Calculated properties

compound; symmetry; case; experimental value; theory; result
LiSbS2; #166; -; -; GGA-PBEsol; "a 3.846 angstrom; unit-cell edge length c 18.53 angstrom; volumetric mass density 4.047 g/cm^3; mean nearest-neighbour distance 2.689 angstrom; d_min(Sb–first shell) 2.736 angstrom; first-shell Sb bond distance (max.) 2.736 angstrom"
MgCu2; #227; biaxially strained by -2.25% in the (111) plane; "unstrained MgCu2 (C15 MgCu2 type, Fd-3m): a = 7.027 Å; unstrained MgCu2 (Fd-3m): density = 5.76 g/cm³ (single crystal, 298 K)"; GGA-PBEsol; "a 6.877 angstrom; volumetric mass density 6.190 g/cm^3; mean nearest-neighbour distance 2.550 angstrom; d_min(Cu–first shell) 2.399 angstrom; first-shell Cu bond distance (max.) 2.463 angstrom; relative change in the (111) interplanar spacing 1.660 %"
LuZn3PAs2; #187; +0.5% strain applied along the [0001] axis; -; LDA; "a 4.322 angstrom; unit-cell edge length c 10.26 angstrom; volumetric mass density 5.519 g/cm^3; mean nearest-neighbour distance 2.361 angstrom; d_min(Lu–first shell) 2.495 angstrom; first-shell Lu bond distance (max.) 2.495 angstrom"
GaIn6P7; R3m; -1.6% biaxial strain in the (0001) plane; -; GGA-PBEsol; "a 4.049 angstrom; unit-cell edge length c 71.27 angstrom; volumetric mass density 4.803 g/cm^3; mean nearest-neighbour distance 2.483 angstrom; d_min(In–first shell) 2.508 angstrom; first-shell In bond distance (max.) 2.548 angstrom"